{"formula": "AgCuAu", "sg": "I4mm, tetragonal", "xc": "PW91", "remark": "doubtful", "⟨v_F⟩ [10⁵ m/s]": 10.54}
{"formula": "SrBiSi2", "sg": "P4/mmm", "case": "at 0.5 GPa", "xc": "r²SCAN", "remark": "doubtful", "⟨v_F⟩ [10⁵ m/s]": 5.861}
{"formula": "B2 CuPd", "sg": "Pm-3m", "case": "-2% biaxial strain in the (001) plane", "xc": "revPBE", "⟨v_F⟩ [10⁵ m/s]": 3.669, "energy relative to the unstrained structure [meV atom⁻¹]": 2.906}
{"formula": "L12 FeNi3", "sg": "Pm-3m, cubic", "case": "+0.5% uniaxial strain along [001]", "xc": "r²SCAN", "remark": "doubtful", "⟨v_F⟩ [10⁵ m/s]": 3.867}
{"formula": "TiCo2Be", "sg": "Fm-3m, cubic", "xc": "GGA-PBEsol", "⟨v_F⟩ [10⁵ m/s]": 3.186}
{"formula": "ZnAg3", "sg": "Cmmm, orthorhombic", "xc": "r²SCAN", "⟨v_F⟩ [10⁵ m/s]": 11.02}
{"formula": "In2SbBi", "sg": "P4mm", "case": "at 1.5 GPa", "xc": "optB86b-vdW", "remark": "doubtful", "⟨v_F⟩ [10⁵ m/s]": 6.708}
{"formula": "AuIn", "sg": "Pm-3m, cubic", "xc": "PBE+D3(BJ)", "remark": "doubtful", "⟨v_F⟩ [10⁵ m/s]": 9.935}
{"formula": "ordered Ta0.5Nb0.5C", "sg": "P4/mmm, tetragonal", "case": "on the lattice of TaNbN2", "xc": "r²SCAN", "remark": "doubtful", "⟨v_F⟩ [10⁵ m/s]": 9.296}
{"formula": "ordered AlAs0.5Sb0.5", "sg": "P4/mmm, tetragonal", "case": "at 2 GPa", "xc": "GGA-PBEsol", "remark": "doubtful", "⟨v_F⟩ [10⁵ m/s]": 6.346}
{"formula": "L11 NiCu", "xc": "WC", "⟨v_F⟩ [10⁵ m/s]": 3.526}
{"formula": "L12 Pd3Au", "sg": "Pm-3m", "case": "-1% biaxial strain in the (110) plane", "xc": "GGA-PBEsol", "remark": "doubtful", "⟨v_F⟩ [10⁵ m/s]": 2.581}